{"formula": "Cd2SiGeO6", "sg": "R3, no. 146", "xc": "AM05", "calculated Eg [eV]": 1.96}
{"formula": "(110) HgCdTe2 surface", "sg": "I-42d, no. 122", "case": "thickness t = 6.9 Å", "xc": "HSE06", "calculated Eg [eV]": 1.78}
{"formula": "(100) MoZrHf surface", "sg": "I4mm, no. 107", "case": "thickness t = 8.4 Å", "xc": "r2SCAN", "calculated Eg [eV]": 0.00}
{"formula": "(010) Zn6TiZr5 surface", "sg": "Cmmm, no. 65", "case": "thickness t = 20.7 Å", "xc": "HSE06", "calculated Eg [eV]": 0.00}
{"formula": "La2NiSb", "sg": "Pnma", "case": "(010) surface, 11.2 Å film", "xc": "HSE06", "calculated Eg [eV]": 0.00}
{"formula": "(11-20) Al2PAs surface", "sg": "R-3m, no. 166", "case": "thickness t = 5.4 Å", "xc": "HSE06", "calculated Eg [eV]": 0.00}
{"formula": "(11-20) SrGeF6 surface", "sg": "R-3m, no. 166", "case": "thickness t = 7.1 Å", "xc": "optB88-vdW", "calculated Eg [eV]": 5.31}
{"formula": "Pb5Sr3O8", "sg": "Cm, no. 8", "xc": "vdW-DF-C09", "calculated Eg [eV]": 1.52}